First-principles data

formula; space group; functional; remark; magnetization M [μB/atom]
HoMo6Se6S2; R-3, No. 148; r2SCAN+rVV10; 4f moments left out; 0.00